Simulation summary

Crystal  System  Functional  Remark  Result
TiN(100) (clean surface)  MoCl5 adsorbed on a full inhibitor layer of CF3C2H4SH (bound by CF3C2H4SH → C3H4SF3* + ½ H2; 5.6 per nm²), less one molecule per cell,, 1.78 nm² cell, gas at 10 Pa  transition-state theory on rev-vdW-DF2//r2SCAN+rVV10  not checked against measurements; its electronic state is in doubt; with estimated vibrations  lg θeq for molecular adsorption at 400 °C, with no reactions considered -10.8
clean tungsten (110) surface  reaction Ru(acac)3 → Ru(acac)2* + acac* (Ru(acac)3 = tris(acetylacetonato)ruthenium), 1.48 nm² cell, gas at 10 Pa  transition-state theory on r2SCAN+rVV10  this method missed its lab check on sticking probabilities; a higher saddle may lie on the way; a lower path may exist; a structure isn't fully relaxed; crowded by its periodic images; the adsorbed molecule has a nearly broken bond  Arrhenius activation energy of the surface reaction starting from the adsorbed state at 250 °C 1.72 eV; log10(A / s⁻¹) for the reaction from the adsorbed state at 250 °C 14.9; log10 of the surface reaction rate constant relative to the adsorbed state, k in s⁻¹, T = 250 °C -1.7; log₁₀ of the forward reaction rate per surface site (s⁻¹) at 250 °C, back reaction ignored -1.7
amorphous HfO₂ film surface with an areal OH density of 6.7/nm²  reaction [C8H17S]* + HfCp(NMe2)3 → NMe2* + [C8H17S]Hf(C5H5)(NMe2)2 (HfCp(NMe2)3 = (cyclopentadienyl)tris(dimethylamido)hafnium) at a full inhibitor layer of 1-octanethiol (bound by OctSH + OH* → C8H17S* + H2O; 4.2 per nm²), less one molecule per cell,, 1.19 nm² cell, gas at 10 Pa  transition-state theory on optB88-vdW//r2SCAN+rVV10  not checked against measurements; from a constrained structure, not a true saddle; one patch of a glass that a learned potential made; the separated products may be too high; with estimated vibrations  log10 of the site-normalized net reaction rate in s⁻¹ at 150 °C, with competing channels neglected -8.9; log10 of the site-normalized net reaction rate in s⁻¹ at 250 °C, with competing channels neglected -8.6; log10 of the site-normalized net reaction rate in s⁻¹ at 350 °C, with competing channels neglected -8.3
methyl-terminated amorphous SiO₂ with residual OH (2.8 Si-CH₃ and 1.4 OH per nm²), a model of SiOCH  dimethylamine adsorbed on a full inhibitor layer of (dimethylamino)trimethylsilane (bound by SiMe3(NMe2) + H* → SiC3H9* + C2H7N; 0.7 per nm²), 1.45 nm² cell  transition-state theory on optB88-vdW//r2SCAN+rVV10  r2SCAN+rVV10 missed its lab check on layers' densities and losses; one patch of a glass that a learned potential made; the slab may have a lower form  log10 of the molecular desorption rate constant in s⁻¹ at 150 °C 11.2; log10 of the molecular desorption rate constant in s⁻¹ at 250 °C 12.1; log10 of the molecular desorption rate constant in s⁻¹ at 350 °C 12.6; log10 of the molecular desorption rate constant in s⁻¹ at 450 °C 12.9
Ru(0001) with 1 ML of H in fcc hollow sites  tricarbonyl(trimethylenemethane)ruthenium adsorbed, 1.01 nm² cell  r2SCAN+rVV10  -  nearest-neighbour distance from the molecule's O to surface Ru 3.56 Å; adsorbate net charge from Bader analysis -0.03 e
clean copper (111) surface  tetrakis(dimethylamido)hafnium adsorbed on a full inhibitor layer of butyltrihydroxysilane (bound by Si(nBu)(OH)3 → SiC4H11O3* + ½ H2; 5.4 per nm²), 1.48 nm² cell, gas at 10 Pa  transition-state theory on rev-vdW-DF2//r2SCAN+rVV10  not checked against measurements; the reference layer relaxed to a lower form; with estimated vibrations  lg θeq for molecular adsorption at 250 °C, with no reactions considered -11.7